Calculated properties

When Hf at the bcc Mo Σ19 (116)[1-10] symmetric tilt boundary (1 solute atom per 0.61 nm²) is calculated with r²SCAN (remark: only its sign was checked against measurements), the Rice-Wang change in the work of separation per solute atom (negative if embrittling) (solute at its most stable site on either fracture surface) is 0.29 eV and the change in the work of separation per area (solute at its most stable site on either fracture surface) is 0.08 J/m².
When manganese on Al sites in the NiAl(110) / Ta-terminated WC-type TaN(0001) coincidence interface (solute coverage 1 atom per 1.51 nm², 13:20 coincidence cell, 16.1° rotation, TaN strained 1.5% and -0.6%) is calculated with RPBE (remark: the same calculation in r2SCAN missed its lab check; an idealized interface, with no sites tried inside the TaN; the conductor would break within itself first), the Rice-Wang change in the work of separation per solute atom (negative if embrittling) (solute on the NiAl fracture surface) is 0.32 eV.
When Mg at the fcc Cu Σ13 (431)[-111] symmetric tilt boundary (1 solute atom per 0.98 nm²) is calculated with RPBE (remark: only its sign in r2SCAN was checked against measurements), the Rice-Wang change in the work of separation per solute atom (negative if embrittling) (solute left where the cleavage finds it) is 0.18 eV.
When As at the Σ7 (21-30)[0001] symmetric tilt grain boundary in hcp Ru (one solute atom per 0.61 nm²) is calculated with PBEsol (remark: only its sign in r2SCAN was checked against measurements; the host has moments that may be an artifact), the Rice-Wang change in the work of separation per solute atom (negative if embrittling) (solute at its most stable site on either fracture surface) is -1.71 eV.
We ran r²SCAN on Re at the Mo(110)/β-Si3N4(0001) coincidence interface (solute coverage 1 atom per 1.05 nm², 15:2 coincidence cell, 19.5° rotation, Si3N4 strained 3.6% and 1.5%) (remark: this method missed its lab check; an idealized interface, with no sites tried inside the Si3N4; the fracture surfaces are metastable; the parted face has a broken bond, near which the guest sits; includes a transfer of charge that parted faces wouldn't have) and found that its Rice-Wang change in the work of separation per solute atom (negative if embrittling) (solute on the Si3N4 fracture surface) is 0.93 eV and its change in the work of separation per area (solute on the Si3N4 fracture surface) is 0.14 J/m².
When Ag on the Cu site at the (112)[1-10] symmetric tilt grain boundary in θ-CuAl2 (1 solute atom per 0.83 nm²) is calculated with r²SCAN (remark: not checked against measurements; the fracture surfaces are metastable), the Rice-Wang change in the work of separation per solute atom (negative if embrittling) (solute left where the cleavage finds it) is -0.30 eV, the change in the work of separation per area (solute left where the cleavage finds it) is -0.06 J/m² and the free-surface segregation energy from a substitutional site in bulk CuAl2 (negative if bound) (solute left where the cleavage finds it) is -0.74 eV.
When P at the Cu(111)/TiN(111) coincidence interface with Ti-terminated TiN (solute coverage 1 atom per 0.66 nm², 4:3 coincidence cell, 30° rotation, TiN strained -2.4% and -2.4%) is calculated with PBEsol (remark: the same calculation in r2SCAN missed its lab check; an idealized interface, with no sites tried inside the TiN; the conductor would break within itself first), the Rice-Wang change in the work of separation per solute atom (negative if embrittling) (solute on the TiN fracture surface) is -1.05 eV.
When interstitial C at the coincidence interface of tetragonal MoSi2(110) with O-terminated α-quartz SiO2(0001) (solute coverage 1 atom per 1.59 nm², 9:7 coincidence cell, 19° rotation, SiO2 strained 4.4% and 4%) is calculated with PBEsol (remark: the same calculation in r2SCAN missed its lab check; an idealized interface, with no sites tried inside the SiO2; the partner has distorted; the conductor would break within itself first; the fracture surfaces are metastable; the bare oxygen-rich face may have a lower form), the Rice-Wang change in the work of separation per solute atom (negative if embrittling) (solute on the MoSi2 fracture surface) is -0.09 eV.
We ran PBEsol on Br-segregated Cu(111)/Ru(0001) coincidence interface (Γ = 1/0.72 atoms/nm², 13:12 interface supercell, twisted by 16.1°, Ru lattice strained -2.7% and -2.7%) (remark: the same calculation in r2SCAN missed its lab check; an idealized interface, with no sites tried inside the Ru; the conductor would break within itself first) and found that its Rice-Wang change in the work of separation per solute atom (negative if embrittling) (solute on the Cu fracture surface) is -3.41 eV.
We ran RPBE on F at the Σ13 (510)[001] symmetric tilt grain boundary in bcc W (one solute atom per 0.77 nm²) (remark: only its sign in r2SCAN was checked against measurements; the fracture surfaces are metastable) and found that its Rice-Wang change in the work of separation per solute atom (negative if embrittling) (solute left where the cleavage finds it) is -3.33 eV.
When Sn segregant at the N-terminated Mo(110)/TiN(111) coincidence interface (solute coverage 1 atom per 0.98 nm², 14:13 coincidence cell, 0.8° rotation, TiN strained 0.2% and -2.7%) is calculated with RPBE (remark: the same calculation in r2SCAN missed its lab check; an idealized interface, with no sites tried inside the TiN; the fracture surfaces are metastable), the Rice-Wang change in the work of separation per solute atom (negative if embrittling) (solute on the Mo fracture surface) is -2.34 eV.
When C-segregated Cu(111)/W(110) coincidence interface (Γ = 1/1.11 atoms/nm², 10:8 interface supercell, twisted by 5.3°, W lattice strained -0.3% and -2.3%) is calculated with PBEsol (remark: the same calculation in r2SCAN missed its lab check; an idealized interface, with no sites tried inside the W; the conductor would break within itself first), the Rice-Wang change in the work of separation per solute atom (negative if embrittling) (solute on the Cu fracture surface) is 1.55 eV.
We ran r²SCAN on C at the Σ5 (310)[001] symmetric tilt grain boundary in bcc Ta (one solute atom per 1.04 nm²) (remark: only its sign was checked against measurements; the host has moments that may be an artifact; the cut leaves faces that lie above the crystal's plain ones) and found that its Rice-Wang change in the work of separation per solute atom (negative if embrittling) (solute at its most stable site on either fracture surface) is 0.23 eV and its change in the work of separation per area (solute at its most stable site on either fracture surface) is 0.04 J/m².
We ran PBEsol on titanium on Sc sites in the Al3Sc(111) / Ta-terminated WC-type TaN(0001) coincidence interface (solute coverage 1 atom per 0.87 nm², 1:4 coincidence cell, 0° rotation, TaN strained -1.6% and -1.6%) (remark: the same calculation in r2SCAN missed its lab check; an idealized interface, with no sites tried inside the TaN; the conductor would break within itself first) and found that its Rice-Wang change in the work of separation per solute atom (negative if embrittling) (solute on the TaN fracture surface) is 2.86 eV.
We ran RPBE on Ta→Ni substitution (Ta in place of Ni) at the Σ3 (111)[1-10] symmetric tilt GB in CsCl-structure NiAl (1 solute atom per 0.57 nm²) (remark: not checked against measurements; the fracture surfaces are metastable) and found that its Rice-Wang change in the work of separation per solute atom (negative if embrittling) (solute at its most stable site on either fracture surface) is -0.63 eV.
We ran r²SCAN on tin at the coincidence-lattice interface of iridium (111) with the oxygen-terminated (0001) face of α-quartz SiO2 (solute coverage 1 atom per 0.83 nm², 13:4 coincidence cell, 13.9° rotation, SiO2 strained -0.4% and -0.4%) (remark: this method missed its lab check; an idealized interface, with no sites tried inside the SiO2; the partner has distorted; the fracture surfaces are metastable; the bare oxygen-rich face may have a lower form) and found that its Rice-Wang change in the work of separation per solute atom (negative if embrittling) (solute on the Ir fracture surface) is -0.04 eV and its change in the work of separation per area (solute on the Ir fracture surface) is -0.01 J/m².